formula, space group, case, method, result
Sr2Rh4CuSb3, P-4m2, "neutral H interstitial, 30-atom cell, from the pure elements", PBEsol, defect formation enthalpy ΔHf -0.3 eV
Ca₃MgF₈, #71, -, PBEsol, theoretical Eg 6.7 eV